Calculations on Si–Si backbond rupture by NH2O⁻ in an aqueous medium at a Si(100) site modeled as Si(OH)F-Si on an edge of a Si10 cage with H termination (3 further explicit waters, etchant at 1 mol/L, associative path) with ωB97M-V/SMD//B3LYP-D4 (remark: this method missed its lab check) yield an electronic energy of the reactant complex relative to the separated reactants of -100.8 kJ/mol, an electronic energy of the first transition state relative to the separated reactants (Si-O forms and H transfer) of -72.0 kJ/mol, an electronic energy of the first intermediate relative to the separated reactants (adduct) of -117.6 kJ/mol, an electronic energy of the second transition state relative to the separated reactants (Si-Si breaks) of -91.8 kJ/mol, an electronic energy of the second intermediate relative to the separated reactants (with the bond broken and a new group on the center) of -100.3 kJ/mol and an electronic energy of the third transition state relative to the separated reactants (H transfer) of -80.2 kJ/mol.
With r2SCAN on r2SCAN+rVV10 geometries, we obtain for one Ne atom in Ga2O3 glass (at one cell's lowest site, centred 2.24 Å from the nearest atom of the undisturbed glass, closest contact Ne to O 2.43 Å) (remark: not checked against measurements; a learned potential made the glass) a solution energy (from the free gas, negative if bound) of 0.44 eV.
With r2SCAN + SOC, we obtain for B6Nb5 (Cmmm) (with the a axis shorter than b) (remark: not checked against measurements) a squared Drude plasma energy (along a) of 27.2 eV², a squared Drude plasma energy (along b) of 25.5 eV² and a squared Drude plasma energy (along c) of 22.5 eV².
Calculations on an O atom (neighbours Zn at 1.93 Å (which has 4 O), Zn at 1.96 Å (4 O), In at 2.22 Å (6 O), In at 2.32 Å (5 O)) in amorphous indium zinc oxide with an atomic In:Zn ratio of 1:2 (defect-free, quenched sample 1, 1 eV broadening, energy scale calibrated to ZnO's measured peak) with r2SCAN with a full core hole (remark: not checked against measurements; a learned potential made the glass) yield a peak cross-section of the O K-edge absorption (1st of 4 peaks) of 1.03 Mb, a peak cross-section of the O K-edge absorption (2nd of 4 peaks) of 0.80 Mb, a peak cross-section of the O K-edge absorption (3rd of 4 peaks) of 0.63 Mb and a peak cross-section of the O K-edge absorption (4th of 4 peaks) of 0.41 Mb.